Simulation summary

At the optB88-vdW level, the (10-11) surface plane of NbTa2C3 in No. 189 (7.5-Å-thick slab) shows a work function Φ of 5.05 eV.
At the DFT (r2SCAN) level, the (10-10) surface plane of NiZnTe2 in No. 164 (11.0-Å-thick slab) shows a work function Φ of 4.88 eV.
At the r²SCAN+rVV10 level, the (1 0 0) surface plane of Pd2YSb2 in No. 129 (8.9-Å-thick slab) shows a work function Φ of 4.24 eV.
At the DFT-PBEsol level, the (1 0 0) surface plane of C54 TiGe2 in No. 70 (5.0-Å-thick slab) shows a work function Φ of 4.05 eV.
According to DFT-PBE, a two-dimensional crystal of NbS2 has a work function Φ of 6.09 eV.
According to RPBE, the (1 1 0) surface plane of NiIrSi2 in No. 25 (6.7-Å-thick slab) has a work function Φ of 4.60 eV.
At the PBE+D3 level, a two-dimensional crystal of SnCuO2 in No. 99 (2L) (remark: doubtful) shows a work function Φ of 5.33 eV.
According to DFT-PBEsol, the (1 1 0) surface plane of WTaO4 in No. 109 (9.8-Å-thick slab) has a work function Φ of 4.94 eV.
At the DFT (LDA) level, the (1 0 0) surface plane of ε-InAu3 (4.7-Å-thick slab) shows a work function Φ of 5.02 eV.
According to DFT-PBEsol, the (11-20) surface plane of Y2La in No. 187 (3.6-Å-thick slab) has a work function Φ of 2.87 eV.
According to DFT (LDA), a two-dimensional crystal of ZrSeTe in No. 156 (3L) (remark: doubtful) has a work function Φ of 5.26 eV.
According to DFT-PBE, a two-dimensional crystal of ZrCl has a work function Φ of 3.85 eV.